Computed values

| formula | case | functional | remark | nuclear quadrupole coupling constant C_Q of ¹⁷O [MHz] |
|---|---|---|---|---|
| amorphous In-Ga-Zn-O (In:Ga:Zn = 5:1:6) | O atom (bonded to 1 In and 3 Zn; 3.43 Å from the defect) at interstitial H (charge +1; as a hydroxyl; nearest metals Zn at 2.4 Å, Zn at 2.5 Å, In at 2.5 Å, Zn at 2.5 Å and Ga at 2.6 Å) | HSE06 on r²SCAN geometries | such values missed their lab check; a learned potential made the glass | 1.87 |